First-principles data

## gas-phase dissociative ionization e⁻ + InHMe → InMe⁺ + H + 2 e⁻
CCSD(T)//ωB97X-D3(BJ) results
remark: not checked against measurements
thermochemical threshold energy at 0 K: 8.74 eV

## otherwise H-covered Ge(110), reaction Si3H8(g) → Si2H5* + SiH3* (dissociative adsorption) at two bonded surface atoms (bare Ge and bare Ge), 1.36 nm² cell
r2SCAN+rVV10 results
Si-Ge distance at the transition state (a bond that the reaction forms, shorter of two): 2.57 Å
Si-Ge distance at the transition state (a bond that the reaction forms, longer of two): 2.61 Å
Si-Si distance at the transition state (a bond that the reaction breaks): 2.58 Å
lower bound on the transition state's imaginary frequency: 189 cm-1

## α-cristobalite SiO2 cut along the (101) plane and hydroxylated to 4.9 Q³ Si–OH groups per nm², etch step (*O)3SiF + HF(g) + MeOH(g) → (*O)2SiF2 + *OH + CH3OH(g) (HF breaking the Si-O back bond, with MeOH as the proton's relay), cell area 1.63 nm²
HSE06-D3(BJ)//r2SCAN+rVV10 with a ωB97M-V cluster correction results
remark: r2SCAN+rVV10 missed its lab check on barriers
activation barrier (from the adsorbed state): 1.60 eV
transition-state energy (relative to the separated reactants): 0.22 eV
reverse barrier (from the adsorbed products): 0.64 eV

## rock salt GaN with Si on 18.8% of the cation sites and compensating vacancies on 6.25% of the cation sites, stress-free, one quasi-random Ga36Si9N48 cell
r2SCAN+rVV10 results
remark: this method missed its lab check
energy relative to the wurtzite phase: 739.3 meV per formula unit

## SiO2-covered Si(001) (model #3), Si atom (bonded to 4 Si at 2.35 to 2.39 Å; 2.3 Å from the defect's centre; 3.3 Å into the Si from the interface) at a Si vacancy (charge -1; spin moment 1 μB; 4.8 Å into the Si from the interface) in a stack
HSE06 ΔSCF results
remark: atoms' shifts narrowly missed their lab check; one small model of the interface; the mean of any spin-split line; atoms move off their sites; the frozen core made Si's shifts 12% too large in test molecules
core-level Si 2p binding-energy shift (relative to the mean line inside the Si without the defect): -0.42 eV

## Cl on O's site in amorphous In-Ga-Zn oxide (In:Ga:Zn = 1:4:1), charge +1, as a chloride ion, with Cl bonded to Zn at 2.35 Å, Ga at 2.38 Å, In at 2.50 Å
r²SCAN results
remark: a learned potential made the glass
highest harmonic wavenumber of the defect's atoms, with the host held: 294 cm-1
Bader charge of that Cl: -0.61 e

## uncovered Cu(111) substrate, one impact of a neutral 5 eV H atom, at normal incidence, aiming point 0.1 Å from the highest Cu atom, line of incidence 0.10 Å from surface Cu and 1.36 Å from Cu at a depth of 2.1 Å, substrate at 0 K, when the force on the projectile peaks
r²SCAN results
remark: not checked against measurements; one trajectory, not a mean; leaves out the loss to the electrons, which may be larger
potential energy (relative to the slab at rest and the projectile far away): 4.73 eV

## prereaction complex for WF6(g) + Si(OSiH3)3(g) → WF5(g) + SiF(OSiH3)3(g), doublet; second reactant: a molecular model of an E′ centre, which is a threefold Si with an unpaired electron; surface modeled: silica
ωB97M-V//ωB97X-D3(BJ) results
remark: not checked against measurements; strong spin-orbit coupling is left out
enthalpy at 298 K relative to the separated reactants: -14.3 kJ/mol

## 2×1-reconstructed Si0.5Ge0.5(100) surface, one H per dimer atom, etch step (*Si)SiF3 + HF(g) → *SiH + SiF4(g) (HF breaking the last Si-Si back bond; once the site has reacted with 2 HF), Si site with initial bonds d(Si–F) = 1.58, 1.59 and 1.59 Å, d(Si–Si) = 2.33 Å, A_cell = 1.22 nm²
transition-state theory on HSE06-D3(BJ)//r2SCAN+rVV10 results
remark: r2SCAN+rVV10 missed its lab check on barriers; one random arrangement of the alloy
log10 of the rate of crossing the barrier in s⁻¹ (from the gas at 1 Torr, per free site, 25 °C): -20.2
log10 of the rate of crossing the barrier in s⁻¹ (from the gas at 1 Torr, per free site, 250 °C): -10.5
log10 of the rate of crossing the barrier in s⁻¹ (from the gas at 1 Torr, per free site, 600 °C): -5.2
log10 of the rate constant of crossing the barrier in s⁻¹ (from the adsorbed state, 25 °C): -14.4
log10 of the rate constant of crossing the barrier in s⁻¹ (from the adsorbed state, 250 °C): -3.2

## SiClCH3* → SiCH3* + Cl* on Ni/Si-terminated NiSi(111)
optB88-vdW//rev-vdW-DF2 results
remark: the same calculation in rev-vdW-DF2 missed its lab check
activation barrier from the adsorbed reactant: 0.36 eV

## M-phase (P21/c) Hf0.5Zr0.5O2 (010) film with 6 layers of metal ions and vacuum on both sides, cations ordered in alternating Hf and Zr planes, 1 HF per surface, in-plane cell area 27 Å²
one-shot HSE06 on r2SCAN+rVV10 orbitals and geometries results
remark: not checked against measurements; sensitive to the arrangement of H; the k-mesh can miss a band edge
electron affinity (from the bulk band edge, mean of both faces): 3.13 eV

## O vacancy with 2 added H atoms near the amorphous Al2O3/amorphous InGa3Zn2O8 interface, 0.8 angstroms inside the InGa3Zn2O8 (amorphous) from interface 2
HSE06 results
remark: one site in one model; shallow levels aren't counted; the passivant doesn't stay bonded at the defect
stable charge across the gap of amorphous InGa3Zn2O8: 4 e

## amorphous Si3N4, surface groups: 4.3 NH2/nm² + 4.3 NH/nm², reaction N-H* + HfCp(NMe2)3 → N-Hf(C5H5)(NMe2)2* + HNMe2 (HfCp(NMe2)3 = (cyclopentadienyl)tris(dimethylamido)hafnium) at a full inhibitor layer of butanoic acid (bound by nPrCOOH + NH2* → C4H7O2* + NH3; 4.3 per nm²), less one molecule per cell,, 1.16 nm² surface unit cell, gas-phase pressure of 10 Pa
transition-state theory on r2SCAN+rVV10 results
remark: not checked against measurements; a higher saddle may lie on the way; an unconfirmed saddle; its edge-sharing tetrahedra may be unusually reactive; one patch of a glass that a learned potential made; the slab has a lower form; with estimated vibrations
log10 of the prefactor of the reaction from the adsorbed state in s⁻¹ (250 °C): 11.0

## the coincidence interface of Ir(111) with Si-terminated 3C-SiC(111), matched at 4:3 surface cells, rotated by 30°, SiC strained by 1.9% and 1.9%
r²SCAN results
remark: this method missed its lab check; an idealized interface
work of adhesion: 4.42 J/m²

## B3 AlAs, Co at the Al position, minimum-energy configuration at every charge state
HSE06 results
remark: not checked against measurements
relaxation volume (charge -1, Fermi level at the valence band top): -0.2 Å³
relaxation volume (charge -1, Fermi level at the conduction band bottom): 3.2 Å³
slope of the formation energy with tensile biaxial strain in the (001) plane (charge -1, Fermi level at the valence band top): 1 meV/%
slope of the formation energy with tensile strain under uniaxial stress along [110] (charge -1, Fermi level at the valence band top): 1 meV/%

## Mo(N(CH3)2)4* on Si-terminated Mo3Si(110)
optB88-vdW//rev-vdW-DF2 results
remark: the same calculation in rev-vdW-DF2 missed its lab check on binding energies; an adsorbed state has a lower form, perhaps behind a barrier
harmonic free energy of adsorption at 10 Pa (200 °C): 0.02 eV
harmonic free energy of adsorption at 10 Pa (300 °C): 0.29 eV
harmonic free energy of adsorption at 10 Pa (400 °C): 0.57 eV

## gas-phase dissociative ionization e⁻ + ReO3Me → ReO2Me⁺ + O + 2 e⁻
B2GP-PLYP-D3(BJ)//ωB97X-D3(BJ) results
remark: not checked against measurements
thermochemical threshold energy at 0 K: 15.51 eV

## c-Si, complex formed by substitutional Ga and the Mn interstitial, minimum-energy configuration at every charge state
HSE06 results
change in formation energy at a hydrostatic volume change of -1.5% (charge 0): 90 meV
change in formation energy at a hydrostatic volume change of +1.5% (charge 0): -88 meV
change in formation energy at -2% biaxial strain in the (001) plane in the most favourable orientation (charge 0): 117 meV
change in formation energy at +2% biaxial strain in the (001) plane in the most favourable orientation (charge 0): -194 meV
change in formation energy at -1% strain under uniaxial stress along [110] in the most favourable orientation (charge 0): 22 meV
change in formation energy at +1% strain under uniaxial stress along [110] in the most favourable orientation (charge 0): -42 meV

## 0.5 ML O(3-fold hollow)/Mo(110)-(2×1), C atom (bonded to 3 H and C; one of 2 alike) of intact adsorbed iPrOH, θ = 0.89 nm⁻²
r2SCAN on r2SCAN+rVV10 geometries results
remark: the hole is probably overscreened in this small cell
Bader charge of C (with the core hole, counting its charge): -1.13 e
adsorbate's gain of Bader electrons with the core hole (which overstates the charge transfer): 0.24

## MgO (Fm-3m), F on O's site, charge +1, no free-carrier scattering, 1e20 defects/cm³
r2SCAN + T-matrix and Boltzmann transport results
remark: this method missed its lab check on dopants that give free carriers; the defect's scattering is probably a little low
lattice thermal conductivity at 300 K (with only the defect's force-constant change): 49.4 W/(m K)

## gaseous RuH2(CO)4, name: tetracarbonyldihydridoruthenium
ωB97M-V without VV10//ωB97X-D3(BJ) results
dipole moment: 1.06 D

## monoclinic HfO2 (P21/c, no. 14), complex formed by La at the Hf position and the H interstitial, total magnetic moment 1 μB for q = +1 and 0 μB for q = 0, metastable configuration at q = 0
HISS results
remark: the host also self-traps holes; such barriers missed their lab check, and real ones can be far lower
classical capture barrier from the configuration-coordinate curves (hole capture at charge 0): 0.02 eV
Marcus capture barrier (hole capture at charge 0): 0.04 eV

## the aqueous cleavage of the Zn-O bond of Zn(OH)(H2O)2-OZn(OH)(H2O)2 (a cluster model of an oxide of In, Ga, Zn or Sn, such as IGZO or ITO) by OH⁻, 3 further explicit waters, etchant at 1 mol/L, hydrolysis
LC-ωPBE-D3(BJ)/SMD//B3LYP-D4 results
remark: this method missed its lab check; the change with temperature is unreliable; the metal has fewer neighbors than in many solids, so may react far more easily than its film; the metal may hold too few waters; ωB97M-V's barriers on metals are below measured ones; forms with a further bridge, which can be much lower, were left out
log10 of the Eyring rate per bond in s⁻¹ (80 °C, 1 mol/L of etchant): 6.1

## Pd7P3 (R-3, no. 148)
rev-vdW-DF2 results
remark: not checked against measurements; counts from a falsely ferromagnetic state of an element
energy of formation (from solid Pd and black phosphorus): -0.46 eV per atom